Calculated properties

Formula & Space group & Method & Bulk modulus [GPa] \\
\hline
InAl$_{4}$N$_{5}$ & Imm2 & PET-OMat-S (machine-learned potential) & 174 \\
AgCuGa$_{4}$ & P4/mmm & PBEsol & 78 \\
Rb$_{2}$SeCl$_{4}$Br$_{2}$ & I4/mmm & PBEsol & 13 \\
Bi2Sb2S2Te3Se & Cm & rVV10 & 35 \\